First-principles data

Crystal & Space group & System & Theory & Remark & Result \\
\hline
CsYCdSe3 & Cmcm & Cd vacancy & r²SCAN+rVV10 with HSE06 band edges & further charges may be stable & no. of unpaired e⁻ (charge +2) 0.00; no. of unpaired e⁻ (charge 0) 0.00; no. of unpaired e⁻ (charge -1) 1; no. of unpaired e⁻ (charge -2) 0.00 \\
Ag$_{2}$MgSSe$_{3}$Si & Cm & nitrogen at the selenium position, Wyckoff 4b, (x, y, z) = (0.11, 0.23, 0.71) & r²SCAN with HSE06 band edges & - & no. of unpaired e⁻ (charge 0) 1; no. of unpaired e⁻ (charge -1) 0.00 \\
copper molybdenum selenide (Cu$_{2}$MoSe$_{4}$) & P$\bar{4}$2m & bromine at the selenium position & r²SCAN+rVV10 with HSE06 band edges & further charges may be stable & no. of unpaired e⁻ (charge +1) 0.00; no. of unpaired e⁻ (charge 0) 1 \\
As$_{2}$O$_{8}$SrZn$_{2}$ & P2$_{1}$/c & lithium at the zinc position, 4e (0.43, 0.07, 0.72) & r²SCAN with HSE06 band edges & further charges may be stable & no. of unpaired e⁻ (charge +1) 0.00; no. of unpaired e⁻ (charge 0) 1; no. of unpaired e⁻ (charge -1) 0.00 \\